DFT results

Compound & Symmetry & Case & Theory & Remark & Result \\
\hline
h-boron nitride & P6$_3$/mmc & C–vacancy complex (C$_{B}$–V$_{N}$), at the measured lattice, charge -2, atom: N with 2 B at 1.44 to 1.49 Å and 1 C at 1.85 Å, 1.3 Å from the defect & r²SCAN ΔSCF & such values missed their lab check & N 1s binding energy shift with respect to the pristine bulk -2.05 eV; initial-state contribution to the N 1s core-level shift relative to the perfect crystal -1.17 eV; ΔE$_B$(N 1s) due to final-state effects (vs. the pristine host) -0.88 eV \\
interstitial H near the interface of pseudomorphic Si on Si0.75Ge0.25(001) & - & 4.1 Å from interface 1 into the Si, q = +1: bonded to 2 Si, q = -1: bonded to 1 Si & r²SCAN & one site in one model; the same calculation in HSE06 missed its lab check & +1/-1 CTL relative to the Si$_{0.75}$Ge$_{0.25}$ VBM 0.37 eV \\
Langmuir–Hinshelwood step MoF$_6$* + B* → MoF$_5$* + BF* on the (110) surface of Mo precovered with 23.2 B per nm² & - & slab area 1.12 × 10⁻¹⁴ cm² per cell & optB88-vdW//rev-vdW-DF2 & this method puts whole depositions too far uphill; a ligand has nearly left the adsorbed molecule & reaction energy with each species adsorbed separately -1.53 eV \\
indium gallium oxide (amorphous, 1 In per 5 Ga) & - & Ga atom (bonded to 4 O; 3.68 Å from the defect) at an O vacancy holding one H (charge -1; as H on metal; the missing O was bonded to 1 In and 2 Ga; nearest metals Ga at 1.6 Å, Ga at 2.0 Å, In at 2.2 Å, Ga at 3.3 Å and Ga at 3.3 Å) & r²SCAN & such values missed their lab check; a learned potential made the glass; metals trap two of the electrons, and in HSE06 such forms are almost never as stable as charge +1 & C_Q (e²qQ/h) of ⁷¹Ga 21.9 MHz; electric-field-gradient (EFG) asymmetry η 0.86 \\
non-crystalline In–Ga–Zn oxide with [In]:[Ga]:[Zn] = 1:1:2 & - & Zn atom (neighbours O at 1.93, 1.96, 2.01 and 2.01 Å; nearest metal Zn at 2.68 Å; 3.13 Å from the defect) at an O vacancy holding one H (charge 0; as H on metal; the missing O was bonded to 1 In and 2 Zn; nearest metals Zn at 1.7 Å, Zn at 2.0 Å, In at 2.3 Å, Zn at 3.0 Å and Zn at 3.1 Å) & HSE06 on r²SCAN geometries & not checked against measurements; a learned potential made the glass; the isotropic part lacks core polarization; this form is never the stable one in HSE06 & isotropic ⁶⁷Zn hyperfine coupling constant 3.9 MHz; smallest-magnitude principal value of the ⁶⁷Zn hyperfine tensor 3.4 MHz; ⁶⁷Zn hyperfine principal value (intermediate in magnitude) 3.6 MHz; largest-magnitude principal value of the ⁶⁷Zn hyperfine tensor 4.8 MHz \\
intermediate of the gas-phase reaction between Si(OCH$_3$)$_3$(CH$_2$CH$_2$CH$_3$) and Si(OH)(OSiH$_3$)$_3$ giving Si(OH)(OCH$_3$)$_2$(CH$_2$CH$_2$CH$_3$) and Si(OCH$_3$)(OSiH$_3$)$_3$ & - & singlet, with both the old and the new bonds; second reactant: a molecular model of a lone silanol; surface modeled: silica & PBE0-D3(BJ)//ωB97X-D3(BJ) & not checked against measurements & ΔH(298 K) relative to separated reactants 39.6 kJ mol⁻¹ \\
alpha-quartz germanium oxide & P3$_1$21 & Si-on-Ge substitution, charge 0, C2 symmetry, local vibrational mode: the 3rd highest of 10 & r²SCAN & may lie within the host's longitudinal optical band & fraction of the mode's kinetic energy on an O atom 1.62 Å from the defect's Si (larger fraction of 2 such atoms) 0.30; fractional contribution to the kinetic energy of the mode from one oxygen atom located 1.63 Å from the defect silicon 0.24; proportion of the vibrational mode's kinetic energy localised on the silicon of the defect 0.20; mode kinetic energy fraction on O at 1.62 Å from the defect Si atom (lower value of 2 such neighbors) 0.08 \\
reaction CH$_3$OH* → CH$_3$* + OH* on Ru(10$\bar{1}$5) precovered with 1.2 chd per nm² & - & 1.69 nm² cell, chd: 1,3-cyclohexadiene & harmonic transition-state theory on r²SCAN+rVV10//rev-vdW-DF2 & the same calculation in rev-vdW-DF2 missed its lab check on clean surfaces' barriers & log10(k$_f$/s⁻¹) at 200 °C -1.9; log10(k$_f$/s⁻¹) at 300 °C 0.8; log10(k$_f$/s⁻¹) at 400 °C 2.8; log10 k$_b$ (s⁻¹ per site, unit coverages) at 300 °C -12.1; log10 γ (reaction probability per gas-phase collision with the surface, no blocking by the layer, 300 °C) -7.5 \\
C & Fd-3m & Be on C's site next to interstitial C, charge -1, spin 1/2, about C1 symmetry, nucleus: C with 4 C at 1.49 to 1.56 Å, 2.17 Å from the atom with the most spin & HSE & this charge is never the stable one & A$_{iso}$(¹³C) 41.9 MHz; axial component b of the carbon-13 hyperfine tensor (A∥ = a + 2b) 4.17 MHz; atomic spin population (Voronoi partitioning) 0.035 electrons; integrated s spin density inside the atomic PAW sphere 0.006 electrons; atomic p spin population ρ$_p$ (PAW sphere) 0.018 electrons \\
pyridine adsorbed on Pt(111), with a quarter layer of O in fcc hollows (2×2) & - & non-dissociative adsorption, θ = 0.94 nm⁻² & r²SCAN+rVV10 & at best metastable, as a reacted form is lower in r2SCAN+rVV10 & shortest N_ads–Pt_surf bond distance 2.12 Å; largest C-N bond length change, adsorbed minus free molecule 0.012 Å \\
indium zinc oxide (amorphous, 1 In per 2 Zn) & - & O atom (bonded to 1 In and 3 Zn; 3.40 Å from the defect) at an O vacancy with one H 2.6 Å away (charge -1; as H on metal; the missing O was bonded to 2 In and 1 Zn; the metals nearest to the vacant site are Zn at 1.7 Å, In at 1.7 Å, In at 1.9 Å, In at 3.2 Å and Zn at 3.7 Å) & r²SCAN & not checked against measurements; a learned potential made the glass; metals trap two of the electrons, and in HSE06 such forms are almost never as stable as charge +1; without the cell's charged background, about 0.2 eV higher per unit of positive charge; with the core hole its sign may differ & initial-state O 1s core-level binding energy shift relative to the O average in the defect-free film -0.09 eV; initial-state O 1s core-level binding energy shift relative to the same atom in the defect-free structure 0.03 eV \\
[TaO(H$_3$SiO$_4$)(OH)$_3$(H$_2$O)]⁻ + H$_4$SiO$_4$ = [Ta(H$_3$SiO$_4$)$_2$(OH)$_4$]⁻ + H$_2$O (aqueous) & - & ligand, in any protonation state: silicate & r²SCAN-D4/SMD//B3LYP-D4 with 12 explicit outer waters & not checked against measurements, and ωB97M-V/SMD's mean absolute error on binding constants is 2.5 log units & decadic logarithm of K$_{eq}$ at 25 °C 4.2 \\
the gas-phase oxidative addition Ru(CO)3 + H2S → RuH(SH)(CO)3 & - & - & ωB97X-D3(BJ) & - & interatomic distance of the former S–H bond in the product 3.28 Å; S–H Mayer bond order in the product (broken bond) 0.00; r_Ru–S (new bond, product geometry) 2.31 Å; Mayer bond order of the new Ru-S bond in the product 1.01; r_Ru–H (new bond, product geometry) 1.55 Å; Mayer bond order of the new Ru-H bond in the product 0.91 \\
substitutional S_Si near the interface of Si$_4$O$_5$N$_2$ with an Si(001) substrate & - & Si side of interface 1, d = 2.9 Å & HISS & one site in one model; shallow levels aren't counted & stable charge state at the Si VBM 2 e; stable charge q with the Fermi energy at the bottom of the Si conduction band 0.00 e \\
rhombohedral yttrium oxide fluoride & - & Li-on-Y substitution, at the chemical-potential limit giving the lowest formation energy, Δμ(Li) = -2.85 eV, Δμ(Y) = -8.04 eV (elemental references) & r²SCAN with HSE06 band edges & not checked against measurements & formation energy (charge 0, Fermi level at VBM) 3.81 eV; formation energy (charge -1, Fermi level at VBM) 5.87 eV; formation energy (charge -2, Fermi level at VBM) 7.47 eV; formation energy (E$_F$ = E$_g$/2) 0.83 eV \\
WSi2 & I4/mmm & Cl trapped at a vacancy of Si, Cl next to 5 W and 5 Si, including the vacancy's formation, Cl taken from Cl2 gas, removed Si referred to the pure element & PBEsol on rescaled r²SCAN geometries & not checked against measurements; vacancy energies converge slowly with the cell's size in this crystal & E$_{sol}$ (no ZPE) 3.73 eV; solution energy including r2SCAN zero-point energy 3.76 eV \\
bare β-Ga2O3(010) & - & etch step CH2F2(g) → CH2F (on 1 O) + F (on 2 Ga), with the surface's O-Ga formed (CH2F2 breaking its C-F bond), 1.37 nm² cell & transition-state theory on HSE06-D3(BJ)//r²SCAN+rVV10 & not checked against measurements; the surface is metastable, as it has a lower form & log₁₀ of the barrier-crossing rate (s⁻¹ per free site) from the gas phase at 25 °C and 1 Torr -11.0; log₁₀ of the barrier-crossing rate (s⁻¹ per free site) from the gas phase at 250 °C and 1 Torr -5.8; log₁₀ of the barrier-crossing rate (s⁻¹ per free site) from the gas phase at 600 °C and 1 Torr -2.9; log10 of the forward rate constant (s⁻¹) at 25 °C, starting from the adsorbed reactant -9.7; log10 of the forward rate constant (s⁻¹) at 250 °C, starting from the adsorbed reactant -0.2; log10 of the forward rate constant (s⁻¹) at 600 °C, starting from the adsorbed reactant 4.9 \\
w-Al$_{0.75}$Sc$_{0.25}$N with 6.25% Si and 2.08% compensating vacancies on the cation sublattice & - & (0001) film, -2% biaxial strain, Al$_{32}$Sc$_{12}$Si$_3$N$_{48}$ SQS cell, homogeneous polarization switching via the h-BN-like structure & HSE06 on r²SCAN+rVV10 geometries & - & calculated band gap (at the transition state) 3.2 eV \\
non-crystalline In–Ga–Zn oxide with [In]:[Ga]:[Zn] = 3:2:1 & - & O atom (bonded to 2 In, 1 Ga and 1 Zn; 3.01 Å from the defect) at an O vacancy holding one H (charge -1; as H on metal; the missing O was bonded to 2 In and 1 Ga; nearest metals Ga at 1.7 Å, In at 1.8 Å, In at 2.2 Å, Ga at 3.1 Å and Ga at 3.4 Å) & r²SCAN & not checked against measurements; a learned potential made the glass; it may ionize in a larger cell; metals trap two of the electrons, and in HSE06 such forms are almost never as stable as charge +1; without the cell's charged background, about 0.2 eV higher per unit of positive charge; with the core hole its sign may differ & initial-state O 1s core-level binding energy shift relative to the O average in the defect-free film 0.32 eV; initial-state O 1s core-level binding energy shift relative to the same atom in the defect-free structure 0.00 eV \\
the transition state of the gas-phase oxidative addition NbHCp2 + NH3 → NbH2(NH2)Cp2 & - & singlet path & ωB97X-D3(BJ) & - & magnitude of ν$_{imag}$ 1282 1/cm; Hirshfeld partial charge summed over the first reactant's atoms 0.18 e \\
cubic purple gold & Fm$\bar{3}$m & free-standing (110) slab, 0.42 nm thick,, 2-monolayer film, J ∥ [1$\bar{1}$0], 300 K & PBEsol on rescaled r²SCAN geometries & not checked against measurements & ballistic electrical conductance per unit width with a rigid -0.2 eV shift of the Fermi level 3.79 G₀/nm; ballistic electrical conductance per unit width with a rigid -0.1 eV shift of the Fermi level 3.56 G₀/nm; ballistic electrical conductance per unit width with a rigid +0.1 eV shift of the Fermi level 3.33 G₀/nm; ballistic electrical conductance per unit width with a rigid +0.2 eV shift of the Fermi level 4.13 G₀/nm \\
O vacancy with added H and F near the interface of GeO2 on Ge(001) & - & at a depth of 0.4 Å in amorphous GeO$_2$ from interface 1 & HSE & one site in one model; one charge is only metastable; this method missed its lab check & defect level (+2/+1) above E$_V$ of germanium 1.04 eV; defect level (+1/0) above E$_V$ of germanium -0.99 eV \\
B1 magnesia & - & Zn-on-Mg substitution, charge +1, spin 1/2, about D2h symmetry & HSE & - & total spin population on the Mg atoms -0.02 electrons; total spin population on the O atoms 0.91 electrons; total spin population on the Zn atoms 0.11 electrons \\
gallium zinc oxide (amorphous, 2 Ga per 1 Zn) & - & O atom (bonded to 2 Ga and 1 Zn; to 2 Ga and 2 Zn without the defect; 3.05 Å from the defect) at an O vacancy (charge 0; the missing O was bonded to 2 Ga and 2 Zn; nearest metals Ga at 1.6 Å, Ga at 1.8 Å, Zn at 2.5 Å, Zn at 2.6 Å and Zn at 2.8 Å) & r²SCAN & such values missed their lab check; a learned potential made the glass & ¹⁷O C_Q 2.56 MHz; electric-field-gradient (EFG) asymmetry η 0.64 \\